First-principles data

Within the RPA on formation and cohesion (on r²SCAN's orbitals), Zr2TaTe6 (C2/m, monoclinic) is found to have a cohesive energy by the RPA of 4.46 eV per atom.
Within the RPA on formation and cohesion (on r²SCAN's orbitals), Sr3B2S6 (C2/c, monoclinic) is found to have a cohesive energy by the RPA of 4.56 eV per atom and a formation energy by the RPA of -1.64 eV per atom.